First-principles data

clean (0001) surface of ruthenium, HfCl4 adsorbed on a full inhibitor layer of C6H6 (bound by C6H6 → C6H6*; 2.5 per nm²), in-plane cell area 1.57 nm², pressure of the gas 10 Pa | transition-state theory on rev-vdW-DF2//r2SCAN+rVV10 (remark: not checked against measurements; with estimated vibrations) | log10(equilibrium coverage) of the molecularly adsorbed species at 250 °C, as a fraction of sites and with reactions neglected: -9.2
clean (110) surface of molybdenum, butyl(dimethylamino)dimethylsilane adsorbed, in-plane cell area 1.12 nm², pressure of the gas 10 Pa | transition-state theory on r2SCAN+rVV10 (remark: crowded by its periodic images) | log10(equilibrium coverage) of the molecularly adsorbed species at 250 °C, as a fraction of sites and with reactions neglected: -0.3